Computed values

Q: What does DFT (LDA) give for the Sr₅Hf₄O₁₃ member of the Ruddlesden-Popper homologous series (space group Cmc2_1, stress-free, a ≤ b (ideal Ruddlesden-Popper axes), single-domain crystal at 0 K under fixed strain) (remark: not checked against measurements)?
A: The static εr (E ∥ a) is 26.6, the static dielectric constant along b is 26.6 and the static k value in the c direction is 20.8.

Task: estimate the r2SCAN+rVV10 with its own Born charges and ε∞ result for a rocksalt-structured MgO/ZnO superlattice with (001) interfaces (3 + 1 cation monolayers per repeat, unstressed cell, P4/mmm, pseudocubic axes (a ≤ b), single domain, 0 K, clamped (fixed strain)) (remark: not checked against measurements; r2SCAN+rVV10 misses the rise in permittivity seen in real (Be,Mg)O films).
Answer: static εr (E ∥ a) 11.7, static dielectric constant along b 11.7 and static k value in the c direction 11.4